Simulation summary

Compound, System, Method, Remark, G(top) − G(bottom) at 25 °C for the two points that set the ωB97M-V barrier [kJ mol⁻¹]
"aqueous Ti-O scission with H₂O₂ as the etching species (no O-O cleavage, Ti(OH)₂F-OTi(OH)₃ cluster for TiO₂)", "3 added explicit waters, c(etchant) = 1 mol/L, via initial addition of the new group to the metal", B3LYP-D4/C-PCM, "this method missed its lab check; the metal has fewer neighbors than in many solids, so may react far more easily than its film; the metal may hold too few waters; ωB97M-V's barriers on metals are below measured ones; forms with a further bridge, which can be much lower, were left out", 40.2
aqueous-phase reaction of HF with Si(SiH₃)F₂-SiH₃ (Si cluster model) that breaks the Si-Si bond, "4 additional explicit H₂O, etchant at 1 mol L⁻¹, associative reaction path", B3LYP-D4/C-PCM, this method missed its lab check, 92.0